Computed values

tetragonal SrTiO₃(001) (TiO₂ termination), clean at the outset, after O→Br exchange of 0.8 O per nm² with 2 Br per O removed (A = 1.21 nm² per surface cell) was studied in r2SCAN+rVV10 (remark: from a provisional projection), where its average Br–Ti ICOHP of added Br bonded to 1 Ti equals -4.06 eV and its ⟨ICOBI⟩(Br–Ti), added Br, CN_Ti = 1 equals 0.91.